Calculated properties

According to LDA, In2AlP2As in P3m1 has a formation energy of -0.30 eV per atom.
At the GGA-PBE level, C5Si7 in P3m1 shows a formation energy of 0.48 eV per atom.